{"formula": "MgF₂", "sg": "P4₂/mnm, #136", "case": "rutile type, shear system (001)[010], other stress components held at zero", "xc": "RPBE", "true shear stress τ at γ = 21% [GPa]": 9.55, "true shear stress τ at γ = 24.5% [GPa]": 10.8, "true shear stress τ at γ = 28% [GPa]": 11.8, "true shear stress τ at γ = 29.8% [GPa]": 11.9, "true shear stress τ at γ = 31.5% [GPa]": 11.8, "true shear stress τ at γ = 35% [GPa]": 10.5}
{"formula": "β-Si₃N₄(0001) surface terminated with 6.0 NH₂ and 6.0 NH per nm²", "case": "band of the C-H stretch of CH3 bonded to N (one mode per cell) at the reacting site before the step N-Hf(NH2)(NEtMe)2* + NH3 → N-Hf(NH2)2(NEtMe)* + HNEtMe (earlier: Hf(NEtMe)4 binds at N-H and loses NEtMe as HNEtMe, then NH3 replaces the grafted group's NEtMe with NH2, releasing HNEtMe), cell area 1.5 nm²", "xc": "r²SCAN+rVV10", "remark": "such values missed their lab check in r2SCAN+rVV10", "harmonic frequency [cm⁻¹]": 3075, "Morse estimate of the anharmonic vibrational wave number [cm⁻¹]": 2947, "harmonic wavenumber after deuteration (H → D) [cm⁻¹]": 2272}
{"formula": "6-cation-layer unsupported (101) slab of anatase TiO₂ (space group I41/amd)", "case": "2×1 surface cell, unpassivated surfaces, 1 La_Ti and 1 F_O co-doping per 39 Å² supercell, dopants in the central layers of the slab", "xc": "LDA on r²SCAN+rVV10 geometries", "remark": "not checked against measurements", "solution energy (taking up hexagonal La2O3 and HF and giving off rutile TiO2 and H2O) [eV per La]": 0.854, "magnitude of the change in the vacuum-level step ΔE_vac due to doping [eV]": 0.04}
{"formula": "As-site vacancy near the interface of Al₂O₃ atop As-terminated GaAs(001)", "case": "3.6 Å into the GaAs from interface 1, the upper As-terminated (001) face of GaAs against Al2O3, at a site bonded to 4 Ga", "xc": "HSE06", "remark": "one site in one model; a metastable level; this method missed its lab check", "Et − Ev (+3/+2), GaAs [eV]": 0.23, "trap depth below the GaAs conduction band edge, +3/+2 transition [eV]": 1.02, "trap energy ET − EV for the +3/+2 transition, with respect to the a-Al₂O₃ valence band [eV]": 4.19, "conduction band minimum of amorphous Al₂O₃ minus the (+3/+2) charge transition level [eV]": 1.24}
{"formula": "a-SiO₂ with an areal fluorine density of 4.1×10¹⁴ cm⁻²", "case": "ligand transfer F* + Al(C2H5)3 → C2H5* + AlF(C2H5)2, which hands C2H5 to a top Si atom (originally bonded to 3 O and 1 F), 1.45 nm² surface cell", "xc": "RPBE//r²SCAN+rVV10", "remark": "not checked against measurements; one patch of a glass that a learned potential made; the surface is metastable, as it has a lower form", "adsorption energy of the unreacted molecule (negative = exothermic) [eV]": 0.65, "E_rxn, isolated reactants to isolated products [eV]": -0.75, "energy change from the separated reactants to the products as adsorbed, desorption not included [eV]": 0.06, "desorption energy (E_des) of the gas-phase product [eV]": -0.81}
{"formula": "fluorine-passivated Si(100)-2×1 surface with one fluorine atom on each dimer atom", "case": "etch step (*Si)2(*SiF)SnF + HF(g) → (*Si)2SnF2 + *SiHF (HF breaking the Sn-Si dimer bond; Sn in place of the reacting Si atom), 1.18 nm² surface cell", "xc": "HSE06-D3(BJ)//r²SCAN+rVV10 with a ωB97M-V cluster correction", "remark": "r2SCAN+rVV10 missed its lab check on barriers", "activation barrier relative to the adsorbed reactants [eV]": 1.59}
{"formula": "H-free amorphous silicon oxycarbide with 9 at.% C (Si₄₂C₁₀O₆₄ model)", "case": "reaction Si-C + CH3OH → Si-OCH3 + H-C of one molecule with one Si-C bond, single typical site, bond length 1.93 Å, target Si coordination: 2 O and 2 C, leaving C coordination: 4 Si, angles to the bond at C: 109°, 113°, 117°", "xc": "PBE0-D3(BJ) on r²SCAN+rVV10 geometries", "remark": "the glass is a bond-switching model", "calculated HOMO–LUMO gap at Γ of the initial molecule-free cell [eV]": 6.71, "calculated Γ-point electronic gap of the cell in the initial state (molecule in place, not yet reacted) [eV]": 6.75, "calculated gamma-point energy gap of the simulation cell at the TS geometry [eV]": 6.79, "calculated Γ-point electronic gap of the cell in the reaction's final state [eV]": 6.85}
{"formula": "interstitial H in amorphous In-Hf oxide (In:Hf = 5:1)", "case": "charge +1, as a hydroxyl whose O is bonded to In at 2.18 Å, In at 2.22 Å, In at 2.29 Å, with the next O 1.67 Å from H", "xc": "r2SCAN", "remark": "a learned potential made the glass; this method's wavenumbers just missed their lab check", "calculated harmonic O-H stretch frequency [cm⁻¹]": 2994, "interatomic distance of the O–H bond [angstrom]": 1.001, "QTAIM charge of H [e]": 0.62}
{"formula": "a-Ga-Zn-O (cation ratio Ga:Zn = 1:1)", "case": "O atom (bonded to 3 Ga at 1.83 to 2.03 Å), defect-free quenched configuration #3", "xc": "LAK on r²SCAN geometries", "remark": "such values missed their lab check; a learned potential made the glass", "¹⁷O quadrupolar coupling constant C_Q [MHz]": 4.60}
{"formula": "GaN", "case": "osmium incorporated on the gallium sublattice (OsGa), charge 0, spin 1/2, about Cs symmetry, nucleus: Ga with 4 N at 1.93 to 1.95 Å, 3.13 Å from the atom with the most spin, mean of 2 alike", "xc": "HSE06", "remark": "the sign means little, as η is near 1", "e²qQ/h for ⁶⁹Ga [MHz]": -6.08, "EFG asymmetry parameter η": 0.97}
{"formula": "hydrogenated amorphous SiC with 42 atomic percent hydrogen (simulated as Si₄₀C₄₄H₆₀)", "case": "reaction Si-C + HBr → Si-Br + H-C of one molecule with one Si-C bond, one representative site: d(Si–C) = 1.88 Å, attacked Si neighbors 4 C, leaving C neighbors 2 H + 2 Si, ∠Si–C–X = 107°, 108°, 111° from this bond", "xc": "transition-state theory on r²SCAN+rVV10", "remark": "not checked against measurements; the glass is a bond-switching model; a higher saddle may lie on the way; no tunnelling or back reaction", "log10 of the frequency factor in s⁻¹ at 900 °C, zero-point term included": 12.1}
{"formula": "AlN", "case": "zirconium-scandium pair (ZrAl–ScAl), charge -1, spin 1, about Cs symmetry, nucleus: Al with 4 N at 1.87 to 1.88 Å, 2.89 Å from the atom with the most spin, mean of 2 alike", "xc": "DD-PBE0 on HSE06 geometries", "²⁷Al quadrupolar coupling constant [MHz]": -3.03, "atomic spin population (Voronoi partitioning) [electrons]": 0.057}